Calculated properties

tetragonal intermetallic Mg$_2$TaPt$_3$ [P4/mmm] by MACE-MPA-0 (machine-learned potential) → ΔE$_f$ -0.80 eV atom⁻¹
orthorhombic magnesium platinum hydride MgPtH$_4$ [Immm] by MS2 (remark: doubtful: it includes the strain energy of another functional's geometry) → ΔE$_f$ -0.24 eV atom⁻¹
rhombohedral Ga$_4$PAs$_2$Sb [R3m] by PET-OMAD-S (machine-learned potential) → C44 31.25 GPa, ν$_{VRH}$ 0.261, estimated Vickers hardness (empirical correlation) 5.316 GPa, polycrystalline longitudinal elastic wave velocity v$_l$ 4.592 km/s, polycrystalline transverse sound velocity 2.612 km/s, Debye temperature from elastic constants 302.3 K
AuIn2 [P4/mmm] by LAK → ΔE$_f$ -0.18 eV atom⁻¹ [experimental value: AuIn2 (Fm-3m): formation enthalpy = -18 kcal/mol (298.15 K)]
orthorhombic Cd$_4$SSe$_3$ [Pmn2$_1$] by PBEsol → atomic volume 27.2 A^3/atom
monoclinic tantalum oxide Ta$_2$O$_3$ [C2/c] by PBEsol → atomic volume 11.1 A^3/atom
rhombohedral beryllium zinc sulfide BeZnS$_2$ [R3m], under biaxial strain of +1.6% in the (0001) plane, other dimensions fixed by r2SCAN-L → strain-induced change in total energy 4.816 meV/atom, average of the two in-plane principal stresses (tension taken as positive) 3.087 GPa
monoclinic Ba$_2$GeS$_2$Se$_2$ [P2$_1$/m] by BEEF-vdW → atomic volume 30.8 A^3/atom
rhombohedral barium lanthanum tin oxide BaLa$_2$SnO$_6$ [R3] by HSEsol+SOC (remark: without LO-TO splitting) → maximum zone-center phonon frequency (no LO-TO splitting) 590 cm-1
rhombohedral silver copper bromide AgCuBr$_6$ [R$\bar{3}$] by r²SCAN → D(E) averaged from about 0.2 eV below to about 0.2 eV above E$_F$ 1.013 states/eV per atom
KAuCl2 [P6_3/mmc] by MS0 → electron band mass 0.75 m0
orthorhombic AlCd$_2$PO$_2$ [Cmc2$_1$] by r²SCAN → electron band mass 0.17 m0
monoclinic Zn$_6$S$_5$Te [Cm], +2% strain along [010], no Poisson relaxation by DD-RSH-CAM → calculated minimum direct band gap 2.306 eV
Ni2GeO4 [Fd-3m], +2% biaxial strain in the (001) plane, other dimensions held by optB86b-vdW → net magnetic moment μ 0.57 μB/atom
trigonal hafnium lead oxide HfPb$_2$O$_6$ [P$\bar{3}$1m] by PBEsol (remark: doubtful) → static dielectric constant 22.8
rhombohedral intermetallic Mg$_4$Rh$_3$Ni [R$\bar{3}$m] by PET-OMat-S (machine-learned potential) → min. optical phonon freq. at Γ (imag. as negative) 95.82 cm-1
Au2AsPO8 [C2] by HSE06 → calculated E$_g$ 3.60 eV
Zr3Se4TeS [Cm] by r2SCAN+rVV10 → ΔE$_f$ -1.53 eV atom⁻¹
trigonal Ga$_6$N$_2$P$_3$As [P3m1] by HSE06 → atomic volume 17.6 A^3/atom
NiAu2CuSn2 [Immm], +0.75% uniaxial strain along [001] by PET-OMat-S (machine-learned potential) → atomic volume 18.3 A^3/atom
monoclinic La$_4$N$_2$S$_3$ [C2/c], under uniaxial strain of -1.5% in the [010] direction by PBEsol → atomic volume 22.7 A^3/atom
tetragonal potassium titanium tungsten nitride K$_2$TiWN$_4$ [I$\bar{4}$] by r²SCAN → atomic volume 17.4 A^3/atom
RhZn2In [I-4m2] by MACE-MPA-0 (machine-learned potential) → ΔE$_f$ -0.25 eV atom⁻¹
trigonal V$_3$TaGe$_2$C$_2$ [P3m1] by r²SCAN → atomic volume 12.4 A^3/atom